Calculated properties

According to PBE0-D3(BJ)//ωB97X-D3(BJ), the process GeFBr₃(g) + e⁻ → GeBr₃(g) + F⁺(g) + 2e⁻ (remark: not checked against measurements) has a 0 K thermochemical threshold energy of 22.18 eV.
At the PBEsol level, a random distribution of interstitial hydrogen in orthorhombic TiSi₂ (titanium disilicide) (space group No. 70) (11.9 for every 100 atomic sites of the perfect crystal) shows a D_calc of 4.10 g/cm³ and a volume change relative to the perfect crystal with the same number of lattice sites (uncertainty at least 0.5 percentage points) of 2.3 %.
At the PBE0-D3(BJ)//ωB97X-D3(BJ) level, gaseous BClI2 (name: chlorodiiodoborane) shows an ionization energy without geometry relaxation of 9.29 eV.
According to HSE06, an Y substitutional on Sb in orthorhombic antimony selenide (at the 4c position, 6 × Se at ⟨d⟩ = 2.95 Å) (remark: the carriers may be the host's own) has a (+2/0) defect level above the top of the valence band of 0.32 eV and a (+2/0) defect level below the bottom of the conduction band of 1.14 eV.
According to r2SCAN, a B substitutional on Ga adjacent to a F substitutional on N in wurtzite gallium nitride (space group No. 186) (defect charge of 0) has a mean Bader charge per atom for 3 N atoms lying 1.9 Å from the defect center of -1.75 e, a mean Bader charge per atom for 3 Ga atoms lying 2.9 Å from the defect center of 1.28 e, a mean Bader charge per atom for 5 Ga atoms lying 3.1 Å from the defect center of 1.60 e, a mean Bader charge per atom for 3 Ga atoms lying 3.5 Å from the defect center of 1.61 e and a net atomic charge from Bader analysis for one N atom 3.7 Å from the center of the defect of -1.62 e.
According to r2SCAN+rVV10, the reaction HfCl4 → HfCl3* + Cl* (dissociative adsorption) on Mo(110), with half a layer of O in threefold hollows (2×1) (1.12 nm² cell) (remark: not checked against measurements; other bonds change too) has an energy of the product relative to the separated reactants of -2.81 eV.
According to r2SCAN, H migration by the interstitial mechanism in 4H-SiC (space group P63mc) (path: the lowest for long-range travel within one plane, charge -1) (remark: not checked against measurements) has a migration energy ΔEm of 2.47 eV.
According to HSE06 on r2SCAN geometries, the 4H polytype of SiC (P6₃mc) with gallium substituted for 2.78% of its carbon atoms (1.3×10²¹ dopants per cm³) (periodic neutral impurity centers of 3m symmetry, hexagonal site with a first shell of 4 Si, pristine r2SCAN lattice vectors, non-SOC calculation) (remark: not checked against measurements; another form is close in energy, and other methods may prefer it; the valence band edge is ill-defined) has a calculated mean energy of the third-lowest majority-spin impurity band in the gap (above the valence band edge) of 1.09 eV, a calculated bottom of the third-lowest majority-spin impurity band in the gap (above the valence band edge) of 1.03 eV, a calculated top of the third-lowest majority-spin impurity band in the gap (above the valence band edge) of 1.29 eV, a filling of the third-lowest majority-spin impurity band in the gap of 100 %, a share on Ga of the third-lowest majority-spin impurity band in the gap of 30 % and a share on Ga's neighbors of the third-lowest majority-spin impurity band in the gap of 24 %.
At the CCSD(T)//ωB97X-D3(BJ) level, the process e⁻ + MoCl₃(NH₂) → MoCl₃⁻ + NH₂ (DEA, gas phase) (remark: not checked against measurements) shows a 0 K thermochemical threshold energy of 0.59 eV.
According to HSE06 on r2SCAN geometries, a Ga atom (bonded to 4 O; to 5 O without the defect; 3.61 Å from the defect) at an O vacancy holding one H (charge -1; as H on metal; the missing O was bonded to 3 Ga; nearest metals Ga at 1.1 Å, Ga at 1.6 Å, Ga at 2.5 Å, Ga at 3.1 Å and Ga at 3.4 Å) in Ga₂O₃ in the amorphous phase (remark: such values missed their lab check; a learned potential made the glass; metals trap two of the electrons, and in HSE06 such forms are almost never as stable as charge +1) has a C_Q(⁷¹Ga) of 11.5 MHz.
At the PBEsol ΔSCF on r2SCAN+rVV10 geometries level, a Hf atom (in C8H25HfN4; bonded to 4 N, and to 2 O of the surface) of reacted Hf(NMe2)4 (turned into C8H25HfN4 (with H from the slab, on O and Ti)) on hydroxylated (001) surface of anatase TiO₂ with 4.7 terminal OH groups per nm² (surface concentration Γ = 0.78 nm⁻²) (remark: its lab check passed, but had no case like this; the real surface's full reconstruction is left out; its calibration, in a metal, may not carry over; other products may be lower; less sure for a transition metal in a compound) shows a Hf 4f7/2 core-electron binding energy (CEBE) from the adsorbate-free substrate's vacuum level on a scale anchored to one measured line of 21.04 eV.
According to harmonic transition-state theory on optB88-vdW//rev-vdW-DF2, protonation of adsorbed acac by CH₃CH₂OH* to form Hacac* and CH₃CH₂O* on Ni(111) (Hacac: acetylacetone (enol), acac: acetylacetonate) (remark: the same calculation in rev-vdW-DF2 missed its lab check on barriers; a lower minimum lies just before the saddle) has a 200 °C forward rate constant per site at unit coverages, log10(k/s⁻¹) of 11.8, a 300 °C forward rate constant per site at unit coverages, log10(k/s⁻¹) of 11.8 and a 400 °C forward rate constant per site at unit coverages, log10(k/s⁻¹) of 11.9.
According to ωB97X-D3(BJ), gaseous Al(tBu) (name: (tert-butyl)aluminium) has a net Hirshfeld charge on the Al atom of 0.21 e and a Hirshfeld charge of the tBu ligand of -0.21 e.
At the PBEsol on rescaled r2SCAN geometries level, a free-standing 1.76 nm thick (111) film of Rh (space group Fm-3m) (8 atomic layers, 300 K, current along [1-21]) (remark: not checked against measurements; the relaxation wasn't fully converged; functionals differ widely on its moments) shows a G_ball/W of 39.6 G₀/nm, a ballistic conductance normalised to cross-sectional area of 1.76 ×10¹⁵ S/m², a ballistic conductance per unit area relative to bulk of 0.758 and a σ/σ_bulk (same constant τ) of 0.642.
According to ωB97M-V/SMD//B3LYP-D4, the intermediate in the aqueous oxidation of the Si-Si bond of SiHF-Si on an edge of a ten-atom cage cut from silicon and capped with H, as on a (100) face (a cluster model of silicon) by peracetic acid (3 further explicit waters, etchant at 1 mol/L, multistep oxidation; at this point: adduct) has a Wiberg bond order between the central Si and the leaving Si of 0.91, an IAO-derived charge of the silicon center of 0.80 e, an IAO charge on the leaving Si of -0.01 e and a Si-O Wiberg bond order (new bond) of 0.36.
According to CCSD(T)//ωB97X-D3(BJ), the gas-phase dissociative electron attachment e⁻ + RhMeCl2 → RhCl2⁻ + CH3 (remark: not checked against measurements; a ground state's spin is unsure) has a 0 K thermochemical threshold energy of -1.33 eV.